Calculated properties

a-InGaZnO4 obtained at a quenching rate of 3 K ps⁻¹, Zn atom (neighbours O at 1.85, 1.87 and 2.00 Å; nearest metal Ga at 3.04 Å; 2.22 Å from the defect) at an O vacancy (charge +2; the missing O was bonded to 1 In, 1 Ga and 2 Zn; nearest metals Zn at 2.2 Å, In at 2.5 Å, Ga at 2.7 Å, Zn at 3.0 Å and In at 3.5 Å) by DFT-r2SCAN (remark: such values missed their lab check; a learned potential made the glass; includes a lasting rearrangement of the glass) → quadrupole coupling C_Q of ⁶⁷Zn 50.8 MHz, field-gradient asymmetry η 0.58